Simulation summary

According to DFT-HSE06, Al2CaO6Ti [R-3] (remark: doubtful: it includes the strain energy of another functional's geometry) has a ΔHf of -3.16 eV per atom.
At the TM level, NbRbSe4Tl2 [I-42m] (external pressure of 1 GPa) shows a V/N of 29.9 Å³/atom.
At the DFT-PBEsol level, AgGeP2 [I-42d] shows a lowest zone-center optical phonon frequency (negative if imaginary) of 62.42 cm^-1.
At the PET-OMat-S (machine-learned potential) level, Ti2AgAl3 [Cmmm] (-0.75% biaxial strain in the (010) plane) (remark: without LO-TO splitting) shows a highest phonon wavenumber at q = 0 (without LO–TO splitting) of 336 cm^-1.